Task: estimate the r2SCAN+rVV10 result for (In, Ta) co-doped rutile TiO$_2$ with 2 In and 2 Ta on Ti sites in 8 formula units (lowest arrangement found, stress-free, space group Ima2) (remark: not checked against measurements).
Answer: average Ti bond length 1.949 Å, minimum Ti bond distance d$_{min}$ 1.870 Å, effective CN of Ti atoms 5.6, maximum Ti displacement from the ideal position 0.18 Å, average Ta bond length 1.981 Å and minimum Ta bond distance d$_{min}$ 1.927 Å

Q: What does r2SCAN meta-GGA give for the coincidence interface of Ir(111) with bcc Ta(110) (matched at 6:5 surface cells, rotated by 19.5°, Ta strained by 0.8% and -1.3%) (remark: an idealized interface)?
A: The minimum interfacial Ir-Ta distance is 2.51 Å.

Q: What does rev-vdW-DF2 with spin-orbit coupling give for monolayer ZrS2 on a polar monolayer of α-In2Se3-type Ga2Se3 (1×1 on 1×1 cells, the polar layer strained to fit, the polar layer's dipole away from ZrS2, which lies on its sixfold side) (remark: not checked against measurements)?
A: The valence band edge relative to the vacuum level above the top surface (at 0.24 of the distance from Γ to M) is -5.879 eV, the VBM weight on layer 1 from the bottom is 100 %, the VBM weight on layer 2 from the bottom is 0.00 %, the M-point conduction-band minimum (CBM) measured from the upper-surface vacuum level is -5.527 eV, the layer 1 character of the conduction-band minimum (bottom layer = 1) is 5 % and the layer 2 character of the conduction-band minimum (bottom layer = 1) is 95 %.

Q: What does HSE06 on r2SCAN geometries give for an O atom (bonded to 1 In, 2 Ga and 1 Zn at 1.84 to 2.39 Å) in amorphous InGaZnO$_4$ cooled from the melt at 3 K/ps (defect-free, quenched sample 1) (remark: such values missed their lab check; a learned potential made the glass)?
A: The C_Q (e²qQ/h) of ¹⁷O is 3.23 MHz.

Task: estimate the HSE06 on r2SCAN geometries (VASP) result for Al-site Zr at the (111) ISF in aluminum nitride (#216) (charge +1) (remark: not checked against measurements; uncertain by about 0.02 eV from the potential step across the fault).
Answer: dopant segregation energy at the site closest to the fault plane, taken from the side of the polar fault with the lower dopant energy, negative values meaning segregation is favored 0.185 eV and minimum segregation energy over sites near the planar fault, for the side of the polar fault on which the defect has the lower energy, negative if bound to the fault -0.065 eV

Q: What does DFT (PBEsol) give for Cu$_2$KSe$_2$ (#139) (r2SCAN structure)?
A: The Sharvin conductance per unit area through the (001) plane is 0.130 ×10¹⁵ S/m², the Sharvin conductance per unit area through the (100) plane is 0.376 ×10¹⁵ S/m², the Sharvin conductance per unit area through the (110) plane is 0.379 ×10¹⁵ S/m², the Sharvin conductance per unit area through the (101) plane is 0.366 ×10¹⁵ S/m² and the Sharvin conductance per unit area through the (111) plane is 0.373 ×10¹⁵ S/m².

Q: What does HSE06 ΔSCF on r2SCAN+rVV10 geometries give for a surface O atom (bonded to H and 2 Hf; donating an H bond to O; 0.7 Å below the surface's top heavy atom; one of 4 alike) of hydroxylated monoclinic HfO2(001), with 7.6 bridging OH per nm² (remark: its lab check passed, but had no case like this)?
A: The O 1s BE (vs. E$_{vac}$, one-point calibration to experiment) is 536.59 eV and the O 1s chemical shift referenced to the substrate's own O 1s line is 1.28 eV.

Task: estimate the HSE06-D3(BJ) on r2SCAN+rVV10 geometries result for atomic neon (one atom) on free-standing pristine ML 1H-WS$_2$ (remark: r2SCAN+rVV10 missed its lab check on the few such cases measured).
Answer: adsorption energy E$_{ads}$ in the physisorbed state (negative when bound) -0.038 eV and potential energy at the intrapore minimum (free-gas limit taken as zero) 9.33 eV

Task: estimate the LAK on r2SCAN geometries result for an O atom (bonded to 2 Ga and 1 Zn; 3.98 Å from the defect) at interstitial H (charge +1; as a hydroxyl; nearest metals Zn at 2.3 Å, Ga at 2.4 Å, Zn at 2.6 Å, Zn at 2.8 Å and Ga at 3.1 Å) in amorphous Ga-Zn mixed oxide with a molar Ga-to-Zn ratio of 2:1 (remark: such values missed their lab check; a learned potential made the glass).
Answer: C_Q (e²qQ/h) of ¹⁷O 5.03 MHz

Q: What does r2SCAN+rVV10 give for the etch step (*Ge)(*GeH)2GeH + HF(g) → (*Ge)(*GeH)2GeF + H2(g) (HF replacing H) on (110)-oriented germanium in which every top surface atom carries one H atom (1.36 nm² cell) (remark: this method missed its lab check on barriers)?
A: The barrier height ΔE‡ above the adsorbed pre-reaction complex is 1.39 eV, the transition-state energy relative to the separated reactants is 1.24 eV and the reverse barrier from the adsorbed products is 1.70 eV.

Q: What does ωB97X-D3(BJ) give for gaseous RuCl2(NH2) (name: amidodichlororuthenium)?
A: The distance from central Ru to ligand Cl is 2.210 Å, the distance between Ru and N is 1.799 Å, the Cl–Ru–Cl angle is 126 deg and the bond angle ∠(Cl–Ru–N) is 117 deg.

Q: What does r2SCAN+rVV10//rev-vdW-DF2 give for CO$_2$ on Al-terminated Al$_3$Ta(110) (remark: the same calculation in rev-vdW-DF2 missed its lab check)?
A: The surface binding energy of the adsorbate, E$_b$ (negative if bound) is -1.03 eV and the formation energy taking H$_2$O(g), CH$_4$(g) and H$_2$(g) as reference states is 1.30 eV.